Simulation summary

Q: What does DFT-PBEsol give for hcp Ag (+2.4% equibiaxial strain in (10-10))?
A: The D(E) averaged from about 0.2 eV below to about 0.2 eV above E_F is 0.287 states/eV per atom, the mean magnitude of the group velocity on the Fermi surface is 13.28 10⁵ m/s and the average in-plane normal stress (+ tensile, − compressive) is 3.252 GPa.

Task: estimate the DFT-PBEsol result for AlCOSc in R3m (pressure: 20 GPa) (remark: doubtful).
Answer: D(E) averaged from about 0.2 eV below to about 0.2 eV above E_F 0.094 states/eV per atom